the reaction cyclo[C(C(C)(CH))CCC(CH3)(O)CHCH]* → cyclo[C(C(C)2)CCC(CH3)(O)CHCH]* + H* on Ru(10-11) was studied in rev-vdW-DF2, where its C-H bond length in the transition state (breaking bond) equals 1.53 angstrom, its ν‡ (magnitude of the imaginary frequency, fixed slab) equals 908 cm⁻¹, its total net Bader charge of the adsorbed species in the TS geometry equals -2.21 e and its zero-point energy contribution to the forward activation barrier equals -0.17 eV.

Within rev-vdW-DF2, the reaction Mo(PhEt)2* + O* → Mo(cyclo[C(CHCH3)CHCHCHCHCH])(PhEt)* + OH* on Mo(110) (PhEt: ethylbenzene) is found to have a C-H bond length in the transition state (breaking bond) of 1.47 angstrom, a TS H···O distance (bond formation) of 1.20 angstrom, a ν‡ (magnitude of the imaginary frequency, fixed slab) of 1217 cm⁻¹, a total net Bader charge of the adsorbed species in the TS geometry of -1.60 e and a zero-point energy contribution to the forward activation barrier of -0.13 eV.

the reaction Rh(EtCp)(chd)* → Rh(cyclo[C(CHCH3)CHCHCHCH])(chd)* + H* on Rh(211) (chd: 1,3-cyclohexadiene) was studied in rev-vdW-DF2, where its C-H bond length in the transition state (breaking bond) equals 1.45 angstrom, its ν‡ (magnitude of the imaginary frequency, fixed slab) equals 822 cm⁻¹, its total net Bader charge of the adsorbed species in the TS geometry equals -0.13 e and its zero-point energy contribution to the forward activation barrier equals -0.16 eV.

Within rev-vdW-DF2, the surface reaction CH3C(CH2)OH_ads → CH3C(CH)OH_ads + H_ads on single-crystal Ir(111) is found to have a C-H bond length in the transition state (breaking bond) of 1.50 angstrom, a ν‡ (magnitude of the imaginary frequency, fixed slab) of 772 cm⁻¹, a total net Bader charge of the adsorbed species in the TS geometry of -0.17 e and a zero-point energy contribution to the forward activation barrier of -0.15 eV.